Computed values

At the MACE-MPA-0 (machine-learned potential) level, a neutral Mo vacancy (site 1 of 3) in Mo3MnGa2C2 in P3m1 (32-atom cell, from the pure elements) shows a formation energy of 2.12 eV.
At the optB88-vdW level, a neutral Al-site vacancy (site 1 of 2) in YNi2Al3 in P6/mmm, No. 191 (36-atom cell, from the pure elements) (remark: doubtful: it includes the strain energy of another functional's geometry) shows a formation energy of 2.64 eV.
At the PBEsol level, a neutral Cu vacancy (site 2 of 3) in LaNi6Cu6 in C2/m (26-atom cell, from the pure elements) shows a formation energy of 1.28 eV.
At the MACE-MPA-0 (machine-learned potential) level, a neutral O-site vacancy (next to 1 Sn) in La6SnO12 in R-3, No. 148 (38-atom cell, from the pure elements) shows a formation energy of -0.79 eV.